Simulation summary

Formula & Case & Functional & Remark & Gallium-69 contact hyperfine constant [MHz] & Axial hyperfine coupling constant b of ⁶⁹Ga (with A∥ = a + 2b) [MHz] \\
\hline
wurtzite gallium nitride & iridium-for-gallium substitution (Ir$_{Ga}$), charge 0, spin 1, about Cs symmetry, nucleus: Ga with 4 N at 1.93 to 1.95 Å, 3.15 Å from the atom with the most spin, mean of 2 alike & PBEsol on HSE06 geometries & the isotropic part lacks core polarization & 17.8 & -1.45 \\